First-principles data

| Crystal | Space group | System | Method | Remark | Result |
|---|---|---|---|---|---|
| orthorhombic PtAuGa$_2$ | #26 | (010)-oriented surface, t$_{film}$ = 12.7 Å | HSE06 hybrid DFT | - | workfunction 4.5 eV |
| Si9C | I-4 | neutral Si vacancy (site 1 of 3), 30-atom cell | DD-r2SCANH | - | calculated largest spacing between adjacent energy levels near the Fermi level 0.283 eV; calculated energy gap between occupied and unoccupied states 0.283 eV |
| Al3As2Sb | Pmn21 | - | r2SCAN meta-GGA | - | hole effective mass m$_h$* harmonically averaged over directions 0.311 m_e |
| CaZn4Al2 | I4/mmm | neutral N interstitial, 28-atom cell | HSE03 | - | DOS within ~0.4 eV of E$_F$ 0.297 states/eV per atom |
| VRu2Zn | Fm-3m | (110) surface, 6.3 Å film | HSE06 hybrid DFT | - | DOS within ~0.2 eV of E$_F$ 0.443 states/eV per atom |
| VRh$_5$ | - | (010)-oriented slab, roughly 11 Å in thickness, outermost Rh sites occupied by Ru | DFT (PBEsol) | - | DOS within ~0.2 eV of E$_F$ 1.101 states/eV per atom |
| M-YTaO$_4$ | - | Mo dopant on a Ta site, with 25% molybdenum | r2SCAN meta-GGA | - | total spin magnetic moment of the cell 1 μ_B; largest atomic spin magnetic moment 0.546 μ_B |
| tetragonal YPt$_2$B$_2$C | #139 | N dopant on a C site, with 11.1% nitrogen | DFT (PBEsol) | - | DOS within ~0.4 eV of E$_F$ 0.316 states/eV per atom |
| tetragonal CaY$_2$Pd | #123 | neutral Ca vacancy, 32-atom supercell, referenced to the pure elements | PET-MAD-S 1.6 (machine-learned potential) | - | defect formation energy 0.9 eV |
| InAl5P2Bi3As | P1 | - | HSE06 hybrid DFT | doubtful: it includes the strain energy of another functional's geometry | mixing energy relative to InAl$_5$P$_2$Bi$_4$ and InAl$_5$P$_2$As$_4$ in the Cm structure 8.661 meV/atom |
| monoclinic Ta$_2$SnO$_6$ | #12 | (010)-oriented surface, t$_{film}$ = 7.7 Å | HISS | - | electron affinity (EA) 2.5 eV |
| triclinic Pd$_{13}$Si$_2$ | #2 | - | r2SCAN meta-GGA | - | DOS within ~0.4 eV of E$_F$ 0.772 states/eV per atom |
| AgZnPS4 | I-4 | (100) surface, 8.5 Å film | GAM | - | electron affinity (EA) 3.5 eV |
| rhombohedral Ca$_4$Mg$_3$ | #148 | - | AM05 | - | DOS within ~0.4 eV of E$_F$ 0.909 states/eV per atom |
| monoclinic Ca$_2$PbSnO$_6$ | #14 | (010)-oriented surface, t$_{film}$ = 11.6 Å | HSE06 hybrid DFT | - | mean nearest-neighbor separation 2.090 Å; extent of the slab's atomic coordinates along the surface normal 10.79 Å; min. internuclear distance 1.947 Å |
| Ba2MnB2O6 | C2/m | (010) surface, 8.0 Å film | r2SCAN meta-GGA | not the ground state | γ$_{surf}$ 1.0 J/m2 |
| In3Al3PSb5 | P3m1 | neutral Sb-on-In antisite (next to 4 Sb), 36-atom cell, from the pure elements | SOGGA | - | defect formation energy 1.3 eV |
| tetragonal ZrCoGe | #129 | (001)-oriented surface, t$_{film}$ = 12.8 Å | r2SCAN meta-GGA | - | γ$_{surf}$ 1.4 J/m2 |
| monoclinic Hf$_2$Ti$_3$Ge$_4$ | #14 | (010)-oriented surface, t$_{film}$ = 10.3 Å | DFT (PBEsol) | - | DOS within ~0.2 eV of E$_F$ 0.766 states/eV per atom |
| rhombohedral Pt$_2$NiIn$_4$ | #166 | (10$\bar{1}$1)-oriented surface, t$_{film}$ = 7.2 Å | DFT (PBEsol) | - | DOS within ~0.2 eV of E$_F$ 0.556 states/eV per atom |
| monoclinic BaSr$_4$O$_5$ | #12 | (010)-oriented surface, t$_{film}$ = 3.7 Å | MACE-MPA-0 (machine-learned potential) | - | γ$_{surf}$ 0.8 J/m2 |
| tetragonal CaPdAgSi$_2$ | #119 | - | DFT-LDA | doubtful: it includes the strain energy of another functional's geometry | ΔE$_f$ -0.6 eV/atom |
| rhombohedral Sr$_3$CoPtO$_6$ | #167 | Al dopant on a Co site, 1-in-4 replacement | DFT (PBEsol) | - | total spin magnetic moment of the cell 8 μ_B; largest atomic spin magnetic moment 2.334 μ_B |
| Mg4STe3 | Pmn21 | Au substituting for Mg (site 3 of 3), 1 in 16 | DSH | - | calculated largest spacing between adjacent energy levels near the Fermi level 2.175 eV; calculated energy gap between occupied and unoccupied states 1.399 eV; total spin magnetic moment of the cell 1 μ_B; largest atomic spin magnetic moment 0.316 μ_B |
| orthorhombic Hf$_2$CuAuZn$_8$ | #71 | - | r2SCAN meta-GGA | - | DOS within ~0.4 eV of E$_F$ 0.341 states/eV per atom; mixing energy relative to HfAuZn$_4$ and HfCuZn$_4$ in the P6/mmm structure 2.577 meV/atom |
| monoclinic TiVO$_4$ | #11 | - | DFT (PBEsol) | - | ΔE$_f$ -2.7 eV/atom |
| BaCdOPo | P63mc | (11-20) surface, 8.9 Å film | HSE06 hybrid DFT | - | calculated band gap 2.4 eV |
| triclinic Mo$_4$SSe$_3$Te$_4$ | #1 | neutral Se antisite on the Te site (site 1 of 4), calculated in a cell of 24 atoms | HSE06 hybrid DFT | - | calculated largest spacing between adjacent energy levels near the Fermi level 0.886 eV; calculated energy gap between occupied and unoccupied states 0.886 eV |
| hexagonal Au$_6$AgSn | #187 | - | r2SCAN meta-GGA | - | DOS within ~0.4 eV of E$_F$ 0.265 states/eV per atom |
| VPd5 | Cmmm | (010) surface, 22.8 Å film | HISS | - | calculated band gap 0.0 eV |
| monoclinic LaMoO$_4$ | #15 | (010)-oriented surface, t$_{film}$ = 5.7 Å | DFT (PBEsol) | - | ionization potential (IP) 3.6 eV |
| monoclinic LaVO$_4$ | #14 | In dopant on a vanadium site, with 25% indium | r2SCAN+D3(BJ)-ATM | - | total spin magnetic moment of the cell 2 μ_B; largest atomic spin magnetic moment 0.872 μ_B |